First-principles data

SiH3-SiH3 + HF reaction in water (Si–Si cleavage, cluster model of Si), plus 4 explicit H2O, etchant conc. 1 M, proceeding associatively | B3LYP-D4/C-PCM (remark: this method missed its lab check; a structure keeps a stray imaginary mode) | ΔG at 25 °C from the lower to the upper of the two points defining the ωB97M-V barrier 118.3 kJ/mol
B1 magnesium oxide, Sn on the Mg site, μ_tot(q = +1) = 1 μB, μ_tot(q = 0) = 0 μB | HSE06 (remark: one charge is never the lowest (negative U)) | mass-weighted displacement ΔQ between charge states +1 and 0 1.24 amu^½ Å | maximum atomic displacement between charge states +1 and 0 0.11 Å
bare Pd(111), Cl atom (bonded to Hf, and to Pd of the surface; one of 3 alike) of intact adsorbed HfCl4, coverage 0.95 per nm² | PBEsol ΔSCF on r2SCAN+rVV10 geometries (remark: not checked against measurements) | Cl 2p3/2 BE shift (after adding the work function of the surface without adsorbates, reference: Cl attached to Hf in HfCl4 vapor) -2.44 eV
zinc-blende gallium phosphide [F-43m], P vacancy complexed with N on the P site, charge -1, C1 symmetry, local vibrational mode: the 3rd highest of 3 | r2SCAN | KE(defect N)/KE(mode) 0.85 | displacement angle θ relative to ⟨111⟩ (defect N) 3 deg
TS-4 in the hydrolysis of SiO2 in pure water, modelled as Si-O bond cleavage in the Si(OH)2F-OSi(OH)3 cluster, 6 further explicit waters, in pure water, associative path; at this point: Si-O breaks | B3LYP-D4/C-PCM | Si–O_LG distance (LG: leaving group) 2.561 Å | magnitude of the imaginary frequency ν‡ 57 cm^-1
beta-silicon nitride, Cd on the Si site, 1E20 defects/cc, defect charge -2, free-carrier scattering off | r2SCAN + T-matrix and Boltzmann transport (remark: this method missed its lab check on dopants that give free carriers; the defect's scattering is probably a little low; this method makes the pure crystal's conductivity far too high) | average inverse phonon lifetime due to defects at 2 THz 18 ns⁻¹ | average inverse phonon lifetime due to defects at 3 THz 320 ns⁻¹ | average inverse phonon lifetime due to defects at 4 THz 280 ns⁻¹ | average inverse phonon lifetime due to defects at 6 THz 220 ns⁻¹ | average inverse phonon lifetime due to defects at 8 THz 190 ns⁻¹ | average inverse phonon lifetime due to defects at 12 THz 160 ns⁻¹
MoP [P-6m2], Mn migration by the vacancy mechanism, on Mo's site, paired with a vacancy of Mo | RPBE on r2SCAN geometries (remark: not checked against measurements) | solute–vacancy binding energy (positive = attractive) 0.04 eV
tetragonal strontium titanate, Mn on the Ti site, charge -1, spin 2, about C1 symmetry, nucleus: Mn with 6 O at 1.92 to 2.10 Å, part of the defect and with the most spin | HSE06 (remark: transition-metal guests' couplings missed their lab check; some of the distortion may be the host's own; the orbital term is left out, and may be large) | smallest-magnitude principal value of the ⁵⁵Mn hyperfine tensor -68.6 MHz | ⁵⁵Mn A-tensor principal component (middle by magnitude) -151 MHz | A(⁵⁵Mn) principal value of largest magnitude -180 MHz | core-polarization contribution to the ⁵⁵Mn isotropic hyperfine constant -238 MHz
two-layer PtSSe on ZrS2 heterostructure in the AbC BaC stacking, with S-Pt-Se sequence from the bottom in the top layer, site order bottom to top, uppercase = anion, coherently strained layers | optB86b-vdW (remark: not checked against measurements) | electrostatic potential step Δφ across the slab (vacuum above minus below) 531.9 mV | rigid-layer shear mode frequency 16.3 cm^-1 | layer-breathing mode (LBM) frequency for rigid layers 32.5 cm^-1
cubic zinc selenide, interstitial H atom complexed with In on the Zn site, charge state 0 | r2SCAN (remark: such values missed their lab check, which had only other elements) | mean initial-state Se 3d binding energy shift of 3 atoms at 2.7 Å from the defect centre, relative to the pristine crystal -0.01 eV | mean initial-state Zn 2p binding energy shift of 3 atoms at 2.9 Å from the defect centre, relative to the pristine crystal -0.11 eV | mean initial-state Se 3d binding energy shift of 3 atoms at 3.5 Å from the defect centre, relative to the pristine crystal -0.04 eV | initial-state Se 3d core-level binding energy shift relative to the pristine crystal for an atom 3.7 Å from the defect center 0.05 eV | mean initial-state Zn 2p binding energy shift of 4 atoms at 4.4 Å from the defect centre, relative to the pristine crystal 0.04 eV | mean initial-state Se 3d binding energy shift of 2 atoms at 4.7 Å from the defect centre, relative to the pristine crystal 0.06 eV
cassiterite (tin dioxide), Hg on the Sn site, most favourable atomic arrangement for each defect charge | r2SCAN (remark: the supercell may bias an open shell's anisotropy; not checked against measurements) | biaxial strain coefficient of the formation energy, (001) plane, tensile strain positive, charge state q = 0 -45 meV/% | strain derivative of the defect formation energy under uniaxial tension along [100], charge state 0 -9 meV/%
amorphous oxide of In and Ga in the atomic ratio 2:1, O atom (bonded to 3 In and 1 Ga at 1.97 to 2.31 Å), pristine, quenched model 5 | HSE06 on r2SCAN geometries (remark: such values missed their lab check; a learned potential made the glass) | ¹⁷O quadrupolar coupling constant C_Q 3.75 MHz